Calculated properties

formula & symmetry & functional & formation energy [eV per atom] & measured \\
\hline
Mo$_2$Re$_2$O$_{13}$ & #36 & r2SCAN+U+rVV10 & -1.7 & - \\
Zn2AuGaTe4 & I-42m & HSEsol & -0.4 & - \\
Fe$_5$V(PO$_4$)$_6$ & #146 & r2SCAN+U & -2.2 & - \\
Ca$_3$USi$_2$O$_{10}$ & #12 & HSE06 & -3.2 & - \\
Ba$_2$MgH$_6$ & #186 & r2SCAN+rVV10 & -0.6 & - \\
Ta$_2$O$_5$ & #139 & r2SCAN+rVV10 & -3.0 & Ta2O5 (β): formation enthalpy = -489 kcal/mol (powder, 298.15 K, combustion bomb calorimetry) \\
CsNO2 & P3121 & r²SCAN & -1.0 & CsNO2 (Pm-3m): formation enthalpy = -85 kcal/mol, or -0.921 eV/atom (298 K) \\
La$_6$Zr$_{21}$C$_{26}$ & #225 & r²SCAN & -0.7 & - \\
Y$_2$Si$_4$N$_7$ & #8 & r²SCAN & -1.5 & - \\
NaIr$_2$Si$_2$ & #127 & r²SCAN & -0.5 & - \\
Sr5Ga6O14 & P21/c & r²SCAN & -2.6 & - \\
PdAlO$_4$ & #109 & r²SCAN & -1.5 & - \\